r²SCAN+rVV10 run on Fm-3m Au(100) on P21/c ZrO2(11-1), fit 2 finished: shortest interfacial contact distance = 2.19 Å, interface dipole barrier = 0.499 eV
r²SCAN+rVV10 with HSE06 band edges run on tetragonal SrS2(001)/hexagonal SrCuAs(10-10) heterojunction, lattice match 2 finished: band offset VBM(SrS2) − VBM(SrCuAs) = -1.69 eV, band offset CBM(SrS2) − CBM(SrCuAs) = 0.163 eV
r²SCAN+rVV10 run on tetragonal CuBSe2(101)/cubic Si(100) finished: work of interfacial separation = 1.54 J/m², shortest interfacial contact distance = 2.32 Å, interface dipole barrier = -0.0526 eV
r²SCAN+rVV10 run on I4/mmm In(101) on Fm-3m Rh2P(100), fit 4 finished: work of interfacial separation = 3.48 J/m², shortest interfacial contact distance = 2.65 Å, CPD = -0.659 eV
r²SCAN+rVV10 with HSE06 band edges run on rock-salt NiO(100)/tetragonal CsN3(112) heterojunction finished: band offset VBM(NiO) − VBM(CsN3) = 1.17 eV, band offset CBM(NiO) − CBM(CsN3) = 0.391 eV
r²SCAN with HSE06 band edges run on Pt/Cd2SeTe(001) Schottky junction (remark: this method failed a lab check: a barrier's change between two contacts on one III–V crystal; this method failed a lab check: a barrier's change between two nitrides or other such compounds on Si or Ge) finished: electron Schottky barrier = 0.159 eV, hole Schottky barrier = 0.938 eV
r²SCAN+rVV10 run on orthorhombic Ag2BaSnSe4(001)/hexagonal MgTe(10-10) finished: work of interfacial separation = 0.471 J/m², shortest interfacial contact distance = 2.66 Å, interface dipole barrier = -0.553 eV
r²SCAN+rVV10 with HSE06 band edges run on orthorhombic KO(110)/tetragonal HfO2(101) heterojunction finished: band offset VBM(KO) − VBM(HfO2) = 2.04 eV, band offset CBM(KO) − CBM(HfO2) = -0.0239 eV
r²SCAN+rVV10 with HSE06 band edges run on R3m CsGeI3(11-20) on P21/c As2Se3(010) finished: band offset VBM(CsGeI3) − VBM(As2Se3) = 0.483 eV, band offset CBM(CsGeI3) − CBM(As2Se3) = -0.414 eV
r2SCAN run on Hf3In on amorphous Al2O3 (remark: a learned potential made the glass; this method failed a lab check: effective work function on HfO₂) finished: metal gate effective work function = 3.88 eV
r²SCAN+rVV10 with HSE06 band edges run on rhombohedral LiCoO2(10-14)/orthorhombic FeP2(101) heterojunction finished: band offset VBM(LiCoO2) − VBM(FeP2) = -1.49 eV, band offset CBM(LiCoO2) − CBM(FeP2) = 1.14 eV
r²SCAN+rVV10 with HSE06 band edges run on monoclinic ZrSe3(001)/TiO2(100) (P4_2/mnm) heterojunction finished: band offset VBM(ZrSe3) − VBM(TiO2) = 2.37 eV, band offset CBM(ZrSe3) − CBM(TiO2) = -0.0556 eV
r²SCAN+rVV10 run on monoclinic SrBi2O4(100)/monoclinic Cu2SnS3(010) finished: work of interfacial separation = 0.491 J/m², shortest interfacial contact distance = 2.02 Å, interface dipole barrier = -1.36 eV
r²SCAN+rVV10 with HSE06 band edges run on bcc K(100) on top of cubic K2O(111) (remark: this method failed a lab check: a barrier's change between two metals on one substrate) finished: electron Schottky barrier = 0.790 eV, hole Schottky barrier = 2.43 eV
r²SCAN+rVV10 run on monoclinic HfSe3(001)/rhombohedral Ga2O3(01-12), lattice match 2 finished: work of interfacial separation = 0.441 J/m², shortest interfacial contact distance = 2.98 Å, interface dipole barrier = -0.647 eV
r²SCAN+rVV10 run on hexagonal Zr(10-11)/CrB-type TaB(010), lattice match 3 finished: work of interfacial separation = 5.19 J/m², shortest interfacial contact distance = 2.74 Å, CPD = -0.524 eV